We ran DFT-PBEsol on NaCoBeH6 [P3m1, #156] and found that its crystal density is 1.81 g/cm³.
We ran DFT-PBEsol on V2Pd [P4/nmm, #129] and found that its crystal density is 8.54 g/cm³ and its DOS at the Fermi level is 0.85 per eV per atom.
When CaGa2GeO6 [P21/c] is calculated with DFT-r2SCAN, the crystal density is 4.99 g/cm³, the decomposition energy ΔEd (compound minus competing phases) is 35 meV/atom and the cohesive energy Ec is 5.18 eV atom⁻¹.
When ScRh3H3 [R3m, #160] is calculated with DFT-r2SCAN, the crystal density is 8.44 g/cm³, the decomposition energy ΔEd (compound minus competing phases) is 11 meV/atom, the cohesive energy Ec is 4.39 eV atom⁻¹ and the DOS at the Fermi level is 0.47 per eV per atom.
When HgTaS2 [Pbcm, #57] is calculated with rev-vdW-DF2, the crystal density is 8.43 g/cm³ and the DOS at the Fermi level is 0.49 per eV per atom.
When Pd2SbTe [P-6m2, #187] is calculated with DFT-r2SCAN, the crystal density is 9.03 g/cm³, the decomposition energy ΔEd (compound minus competing phases) is 7 meV/atom, the cohesive energy Ec is 3.65 eV atom⁻¹ and the DOS at the Fermi level is 0.49 per eV per atom.
We ran DFT-r2SCAN on CoRuS4 [P21/c, #14] and found that its crystal density is 5.47 g/cm³, its decomposition energy ΔEd (compound minus competing phases) is 15 meV/atom, its cohesive energy Ec is 4.37 eV atom⁻¹ and its DOS at the Fermi level is 0.18 per eV per atom.
When ThIrSn [P-62m, #189] is calculated with DFT-PBEsol, the crystal density is 13.60 g/cm³ and the DOS at the Fermi level is 0.22 per eV per atom.
We ran r2SCAN+rVV10 on Cs2SnCl4 [I4/mmm, #139] and found that its crystal density is 3.37 g/cm³, its decomposition energy ΔEd (compound minus competing phases) is 32 meV/atom and its cohesive energy Ec is 3.34 eV atom⁻¹.
When potassium tetrahydridozincate [Pnma, #62] is calculated with rev-vdW-DF2, the crystal density is 2.18 g/cm³ and the decomposition energy ΔEd (compound minus competing phases) is -39 meV/atom.
When LiGaH4 [P-43m] is calculated with r2SCAN+rVV10, the crystal density is 2.05 g/cm³ and the cohesive energy Ec is 2.43 eV atom⁻¹.
We ran DFT-r2SCAN on OsSbSe [P21/c, #14] and found that its crystal density is 10.74 g/cm³, its decomposition energy ΔEd (compound minus competing phases) is -71 meV/atom and its cohesive energy Ec is 4.64 eV atom⁻¹. Measurements on it find a density of 10.89 g/cm³ (arsenopyrite type, 298 K, X-ray density).
When Rb2W4O13 [Pbcm] is calculated with DFT-r2SCAN, the crystal density is 6.70 g/cm³, the decomposition energy ΔEd (compound minus competing phases) is -23 meV/atom and the cohesive energy Ec is 6.08 eV atom⁻¹.
When YNbB4 [P6/mmm, #191] is calculated with DFT-r2SCAN, the crystal density is 5.98 g/cm³, the cohesive energy Ec is 6.68 eV atom⁻¹ and the DOS at the Fermi level is 0.161 per eV per atom.
We ran DFT-r2SCAN on TlPb2Nb3O10 [C2/m, #12] and found that its crystal density is 7.70 g/cm³, its decomposition energy ΔEd (compound minus competing phases) is 0 meV/atom and its cohesive energy Ec is 5.83 eV atom⁻¹.
When thallium hafnium chloride [R-3, #148] is calculated with r2SCAN+rVV10, the crystal density is 5.47 g/cm³, the decomposition energy ΔEd (compound minus competing phases) is -92 meV/atom and the cohesive energy Ec is 3.98 eV atom⁻¹. When Tl2HfCl6 (Fm-3m) is measured, the density is 5.25 g/cm³.